Computed values

## high-temperature LaBO₃ (11-1) surface, terminated by O over O and O, from the bulk band edges
r²SCAN results
ionization potential: 6.3 eV

## pseudowollastonite-type SrSiO₃, Srᵢ defect, growth conditions most conducive to defect formation
r2SCAN with HSE06 band edges results
remark: further charges may be stable
formation energy with Fermi level in mid gap: 0.04 eV